Simulation summary

PbMg$_4$SeTe$_4$ [I4/mmm, no. 139] | HSE | calculated smallest direct gap: 1.386 eV | hole conductivity effective mass (directional harmonic mean): 0.309 m_e
B$_2$Si$_3$GeP$_2$ [C2, no. 5] | AFQMC | cohesive energy (E$_{coh}$): 4.804 eV atom⁻¹